rock-salt magnesium oxide, Co substitutional on Mg, charge -1, spin 1, about Oh symmetry, nucleus: Co with 6 O at 2.21 Å, part of the defect and with the most spin | HSE (remark: transition-metal guests' couplings missed their lab check; the orbital term is left out, and may be large) | smallest-magnitude principal value of the ⁵⁹Co hyperfine tensor -187 MHz | intermediate-magnitude principal value of the ⁵⁹Co hyperfine tensor -187 MHz | largest-magnitude principal value of the ⁵⁹Co hyperfine tensor -187 MHz | cobalt-59 Fermi contact coupling due to core polarisation -238 MHz
uncovered (0001) face of ruthenium, band of the C-H stretch of CH2 bonded to C and two Ru (the lower in wavenumber of 2 such; 2 modes per cell) at the reacting site after the step Et* → CH2=CH2* + H* (earlier: Et is adsorbed alone), 1.0 nm² surface cell | rev-vdW-DF2 (remark: the product may have lower forms) | d_avg of the bonds involved in the stretching mode 1.151 Å
the gas-phase protolysis Ti(N(CH3)2)4 + (CH3)2NNH2 → Ti(CH3N(CH3)NH)(N(CH3)2)3 + HN(CH3)2 | r²SCAN-D4//ωB97X-D3(BJ) (remark: the same calculation in ωB97M-V missed its lab check on transition metals' reaction enthalpies) | H(products) − H(reactants) at 298 K -20.9 kJ/mol
wurtzite CdSe [P63mc], Ir on Cd's site | r²SCAN+rVV10 (remark: this charge state isn't settled) | net atomic charge of Ir from Bader analysis, defect charge state +1 0.31 e
cubic scandium oxide [Ia-3], F substitutional on O, M_tot = 1 μ_B at q = 0, M_tot = 0 μ_B at q = -1 | HISS + one-dimensional multiphonon theory with HSE06 coupling (remark: such values missed their lab check badly, and real capture can be far faster) | electron trapping cross-section at room temperature, direct multiphonon mechanism, trap charge 0 before capture 1.3e-16 cm²
HBr/Y2O3(111) (bixbyite phase, coverage 4.6 nm⁻², clean starting surface), 1.94 nm² supercell | r²SCAN+rVV10 (remark: a rebuilt layer, which a real surface needn't reach) | mean Bader charge before modification of surface O bonded to 1 H of the added atoms -1.46 e | avg. Bader partial charge, surface O carrying 1 added H, after modification -1.37 e | pre-modification average O–Y back-bond distance (bonds that remain unbroken) at surface O sites that bind 1 added H 2.206 Å | average length of the unbroken O–Y back bonds after surface modification, for surface O atoms with 1 added H attached 2.374 Å
Al7BN8 [Cm], interstitial Ar, an ordered alloy | DD-RSH-CAM (remark: the carriers may be the host's own; a lower state may be missing; the guest may have taken a host atom's site; this method missed its lab check on levels) | FWHM at room temperature of the luminescence from electron capture by a centre of charge +3 0.89 eV
La diffusion along the Σ5 (210)[001] symmetric tilt grain boundary in fcc Rh | r²SCAN (remark: this method missed its lab check) | Q ∥ [001] (incl. any defect formation) 3.36 eV | Q ∥ [1-20] (incl. any defect formation) 4.02 eV
Mo(110)-(2×1)-O, 0.5 ML O in threefold hollow sites, one impact of a neutral 25 eV Kr atom, normal incidence at 0 K, aimed 0.1 Å off the highest Mo, the path missing an O 1.1 Å above the top by 1.77 Å and a second O 1.1 Å above the top by 1.78 Å | r²SCAN (remark: not checked against measurements; one trajectory, not a mean) | total-energy difference, final state (relaxed slab, departed species at rest) minus initial state (undisturbed slab, free projectile) 0.43 eV
cubic Ge (germanium) [Fd-3m], substitutional Fe on the Ge site at a perfect screw dislocation, Burgers vector 1/2⟨110⟩, line along ⟨110⟩, core structure: glide set, reconstructed with a double period, one defect per 16.1 Å of line | HSE06 on r²SCAN geometries (remark: not checked against measurements; an electronic state is unsure) | stable q (core site, EF 48% of the way from VBM to CBM) -1 e | most stable charge state in the bulk with the Fermi level 48% of the way up the gap -1 e | core-site defect level (0/-1) above bulk Ev 0.22 eV | Fermi level above the bulk VBM at which the defect in the bulk changes between charge states 0 and -1 0.05 eV | Fermi level above the bulk VBM at which the defect in the bulk changes between charge states -1 and -2 0.50 eV
a-In–Ga–Zn–O with cation ratio In:Ga:Zn = 1:3:2, Zn atom (bonded to 4 O; 2.77 Å from the defect) at an O vacancy with one H 3.9 Å away (charge -1; as H on metal; the missing O was bonded to 1 Ga and 3 Zn; the metals nearest to the vacant site are Ga at 1.6 Å, Zn at 1.6 Å, Ga at 2.0 Å, Ga at 3.2 Å and Ga at 3.3 Å) | HSE06 on r²SCAN geometries (remark: such values missed their lab check; a learned potential made the glass; it may ionize in a larger cell; metals trap two of the electrons, and in HSE06 such forms are almost never as stable as charge +1) | QCC C_Q for Zn-67 -22.4 MHz
SiH(NMe2)3 adsorbed on hydroxylated wurtzite ZnO(0001), with 5.6 bridging OH per nm², associative (non-dissociative) adsorption at 0.92 nm⁻² | r²SCAN+rVV10 (remark: the slab has an unscreened polarization field; a bond of the surface opens) | shortest N(adsorbate)-Zn(surface) bond length 2.08 Å | shortest Si(adsorbate)-O(surface) bond length 1.75 Å | largest Si-N bond length change, adsorbed minus free molecule 0.212 Å | largest C-N bond length change, adsorbed minus free molecule 0.033 Å | largest Si-H bond length change, adsorbed minus free molecule 0.022 Å
cobalt-containing Σ = 7 (321)[-111] symmetrical tilt boundary in face-centred cubic Cu, substitutional at Cu site, 4.18 solute atoms/nm² | r²SCAN + Landauer transport (remark: this method missed its lab check on pure metals' clean boundaries; the solute hardly binds there; the solute's site lies off the boundary plane; the functionals differ widely on the added resistance; what a magnetic solute adds depends strongly on the functional; may not be converged) | specific resistance of the spin-up channel 0.346 fΩ m² | spin-resolved specific resistance (spin down) 0.690 fΩ m²
reaction ScCl3(g) + 7 SiHCl3(g) → ScSi(s) + 6 SiCl4(g) + 7/2 H2(g) | RPBE//rev-vdW-DF2 (remark: this method missed its lab check, putting depositions too far uphill) | E_elec(products) − E_elec(reactants) 1.26 eV | reaction free energy ΔG(T = 200 °C, pi = 1 bar for each gas) 1.18 eV | reaction free energy ΔG(T = 300 °C, pi = 1 bar for each gas) 1.19 eV | reaction free energy ΔG(T = 400 °C, pi = 1 bar for each gas) 1.19 eV
α-quartz silica [P3_221], Mg-Li pair (Mg_Si–Li_i), charge 0, spin 1/2, about C1 symmetry, nucleus: Si with 4 O at 1.60 to 1.63 Å, 3.73 Å from the atom with the most spin | PBEsol on HSE06 geometries (remark: the isotropic part lacks core polarization) | isotropic hyperfine interaction with the ²⁹Si nucleus 3.33 MHz | anisotropic ²⁹Si hyperfine constant b (A∥ = a + 2b) -0.31 MHz
rock-salt TaC [Fm-3m], W migration by the vacancy mechanism, path: the lowest for long-range travel, on Ta's site, paired with a vacancy of Ta | GGA-PBEsol (remark: a rival form or path lies close; not checked against measurements) | migration volume ΔVm = ∂Em/∂P 7.3 Å3 | strain derivative of the migration barrier for biaxial strain in the (001) plane (tensile positive), minimum over orientations -470 meV/% | dE_m/dε for in-plane biaxial strain, (001) plane (ε > 0 in tension, max. over orientations) -155 meV/% | lowest (signed) strain coefficient of the migration energy among orientations, under uniaxial tension along [100] -202 meV/% | (∂Em/∂ε)_max over orientations, uniaxial stress along [100], tension positive 69 meV/%
underdense amorphous InGaZnO4 of density 5.24 g/cm³, O atom (bonded to 2 Ga and 1 Zn; 2.87 Å from the defect) at an O vacancy with one H 2.5 Å away (charge -1; as H on metal; the missing O was bonded to 2 In and 2 Zn; the metals nearest to the vacant site are In at 1.7 Å, Zn at 1.8 Å, In at 2.1 Å, Zn at 2.3 Å and Ga at 3.4 Å) | HSE06 on r²SCAN geometries (remark: such values missed their lab check; a learned potential made the glass; it may ionize in a larger cell; metals trap two of the electrons, and in HSE06 such forms are almost never as stable as charge +1) | NQCC C_Q for ¹⁷O 5.10 MHz
surface-hydroxylated (0001) α-Al2O3 (areal density of bridging OH = 15.3 nm⁻²), Cl atom (in Cl5Ga2; bonded to Ga; accepting an H bond from O; Cl-Ga 2.18 Å; one of 2 alike) of the adsorbed product of the step O-H* + Ga2Cl6 → O-Ga2Cl5* + HCl, adsorbed at an areal density of 0.73/nm² | r²SCAN+rVV10 (remark: the product may have lower forms) | acceptor···H separation in the H bond accepted from O–H 2.18 Å | height above the topmost non-hydrogen atom of the adsorbate-free surface 2.8 Å
gas-phase ligand exchange NbH3Cp2 + AlCl3 → NbH2Cp2Cl + AlHCl2 | transition-state theory with Eckart tunneling on ωB97M-V//ωB97X-D3(BJ) (remark: not checked against measurements; overstated, as the saddle lies below the reactants; the pair may be trapped as a complex) | log₁₀ of the second-order rate constant (cm³ molecule⁻¹ s⁻¹) in the infinite-pressure limit at 100 °C -18.3 | log₁₀ of the second-order rate constant (cm³ molecule⁻¹ s⁻¹) in the infinite-pressure limit at 200 °C -16.3 | log₁₀ of the second-order rate constant (cm³ molecule⁻¹ s⁻¹) in the infinite-pressure limit at 300 °C -15.4 | log₁₀ of the second-order rate constant (cm³ molecule⁻¹ s⁻¹) in the infinite-pressure limit at 400 °C -15.2
tetragonal germanium dioxide, N-N pair (N_O–N_O), charge +1, spin 1/2, about C1 symmetry, nucleus: N with 1 N at 1.44 Å and 2 Ge at 1.92 to 1.93 Å, part of the defect and with the most spin | DD-PBE0 on HSE06 geometries (remark: this charge is never the stable one) | ¹⁴N isotropic hyperfine coupling constant 38.4 MHz | dipolar hyperfine coupling T of ¹⁴N (A∥ = A_iso + 2T) 37.4 MHz | CQ(¹⁴N) -4.51 MHz | integrated spin magnetization in the atom's Voronoi volume 0.710 electrons
tetragonal HfSiO4 (hafnium silicate) [I4_1/amd], Ti-vacancy pair (Ti_Hf–V_O), charge 0, atom: O with 1 Si at 1.66 Å, 1 Ti at 2.06 Å and 1 Hf at 2.22 Å, 2.1 Å from the defect | r²SCAN (remark: the vacancy's electrons may be shared out unevenly) | net Bader charge on O in the ground state -1.46 e | shift in the QTAIM atomic charge of O from its value in the defect-free crystal 0.02 e
bare m-HfO2(-111) surface, ligand transfer O* + BBr3 → O-BBr2* + Br*, which hands Br to a top Hf atom (originally bonded to 6 O), 1.31 nm² supercell | HSE06-D3(BJ)//r²SCAN+rVV10 (remark: not checked against measurements; a higher saddle may lie on the way; the saddle covers only part of the step) | Ea,rev 0.25 eV
[Ce(C2H4NO2)(OH)(H2O)5]⁺(aq), dodecahedral, doublet, ligand bound by 1 amine N and 1 carboxyl O; ligand, in any protonation state: glycinate | ωB97M-V/SMD//B3LYP-D4 with 12 explicit outer waters | net intrinsic atomic orbital charge of the outer-sphere water molecules 0.11 e
aqueous cleavage of the Sc-N bond of ScF2(H2O)-NHSc(OH)2(H2O) (a cluster model of ScN) by H2O2 (keeping its O-O bond), 1 M etchant, 3 more waters treated explicitly, bond from the metal to the incoming group forms first | LC-ωPBE-D3(BJ)/SMD//B3LYP-D4 (remark: this method missed its lab check; includes the metal's uptake of water; the metal may hold too few waters; forms with a further bridge, which can be much lower, were left out) | ΔG of the reactant complex vs. separated reactants (25 °C) -67.5 kJ/mol | activation free energy ΔG‡ from the isolated reactants to TS1 at 25 °C (H transfer with formation of the Sc-O bond) -40.6 kJ/mol | G_rel of the intermediate after coordination of a new non-water ligand to the metal and before bond cleavage (25 °C, reference: separated reactants) -79.5 kJ/mol | ΔG(separated reactants → TS2) for Sc–N bond cleavage with transfer of hydrogen at 25 °C -35.5 kJ/mol | Gibbs energy ΔG of the post-reactive complex relative to the reactants at infinite separation (25 °C) -143.5 kJ/mol
H interstitial in amorphous In-Sn-O (In:Sn = 5:1) | DD-PBE0 (remark: a learned potential made the glass; not checked against measurements; some of its traps are shallow in r2SCAN, and may ionise in a larger cell) | σ of ε(+1/-1) over sites 0.29 eV | SD of the (+1/-1) CTL over sites, with any downhill hop taken in both charge states 0.29 eV
aqueous oxidation of the Si-P bond of Si(OH)3-PH2 (a cluster model of phosphorus-doped silicon) by H2O2, 3 further explicit waters, etchant at 1 mol/L, a second alternative to the lowest path found, multistep oxidation | ωB97M-V/C-PCM//B3LYP-D4 (remark: this method missed its lab check; probably too high, as this functional overestimates saddles with a long O-O bond) | overall free-energy barrier ΔG‡ (25 °C, largest climb from the reactants or any earlier minimum) 117.4 kJ/mol
amorphous Ga-Zn mixed oxide with a molar Ga-to-Zn ratio of 1:2, Zn atom (bonded to 4 O; 3.56 Å from the defect) at interstitial H (charge +1; as a hydroxyl; nearest metals Zn at 2.2 Å, Ga at 2.5 Å, Zn at 2.5 Å, Zn at 2.9 Å and Ga at 3.0 Å) | r²SCAN (remark: not checked against measurements; a learned potential made the glass; without the cell's charged background, about 0.2 eV higher per unit of positive charge; with the core hole its sign may differ) | Zn 1s BE shift (initial state only) vs. mean Zn BE of the defect-free film -0.10 eV | initial-state chemical shift of the Zn 1s XPS binding energy from the same atom's defect-free value 0.02 eV
amorphous Si:H at 10 at.% H concentration (cell composition H12Si108), reaction Si-H + CH3OH → Si-OCH3 + H2 of one molecule with one Si-H bond, low-product site with a 1.49 Å Si–H bond, target Si bound to 1 H and 3 Si, leaving H bound to 1 Si | transition-state theory on r²SCAN+rVV10 (remark: not checked against measurements; a learned potential made the glass; some cells of the glass have a lower form; may be several orders of magnitude too high; no tunnelling or back reaction) | log10(r/s⁻¹) for the per-bond rate r at 25 °C and an equilibrium gas pressure of 1 bar -14.7
near-interfacial Zn_i defect in an a-Al2O3/a-InGaZn4O7 stack, 4.0 Å into the amorphous Al2O3 from interface 1, bonded to 5 O at charge +2 | HSE (remark: one site in one model; shallow levels aren't counted) | equilibrium charge state over the entire bandgap of amorphous InGaZn4O7 2 e
amorphous In-Ga-Zn oxide (In:Ga:Zn = 1:3:6), O atom (bonded to 1 Ga and 2 Zn; 3.91 Å from the defect) at interstitial H (charge -1; as a hydroxyl; nearest metals Zn at 2.6 Å, Zn at 2.6 Å, Zn at 2.6 Å, Ga at 2.6 Å and Zn at 2.8 Å) | r²SCAN (remark: such values missed their lab check; a learned potential made the glass; it may ionize in a larger cell; metals trap two of the electrons, and in HSE06 such forms are almost never as stable as charge +1; includes a lasting rearrangement of the glass) | NQCC C_Q for ¹⁷O 4.65 MHz | ηQ 0.39
m-zirconia, C-Ca pair (C_O–Ca_Zr), charge -1, spin 1/2, on the O site with 3 Zr at a mean 2.09 Å, about C1 symmetry, nucleus: Ca with 6 O at 2.21 to 2.42 Å, part of the defect, 2.99 Å from the atom with the most spin | HSE (remark: the isotropic part lacks core polarization) | smallest-magnitude principal value of the ⁴³Ca hyperfine tensor 0.50 MHz | intermediate-magnitude principal value of the ⁴³Ca hyperfine tensor 0.69 MHz | Ca-43 hyperfine principal value with the largest modulus 0.75 MHz
Sb2Te3, recoiling Sb atom, tetradymite structure, bonded to 6 Te, 140-atom cell at 0 K, at r2SCAN+rVV10's lattice, kicked along [-0.38 -0.62 1 0.15], 31° from pointing at a bonded neighbour, on a line that passes 1.5 Å from the Te atom 2.6 Å ahead, one trajectory after a recoil of 7.57 eV | PBEsol on r²SCAN geometries (remark: not checked against measurements) | maximum potential energy along the trajectory relative to the perfect crystal 5.08 eV